{"formula": "wurtzite gallium mononitride", "sg": "P6₃mc, no. 186", "case": "Sc_Ga–Mn_Ga center, charge +2, spin 1, about Cs symmetry, nucleus: Ga with 4 N at 1.92 to 2.04 Å, 3.21 Å from the atom with the most spin, mean of 2 alike", "xc": "DD-PBE0 on HSE06 geometries", "⁶⁹Ga nuclear quadrupole coupling eQV_zz/h [MHz]": 29.0, "N↑ − N↓ in the atom's Voronoi cell [electrons]": 0.008}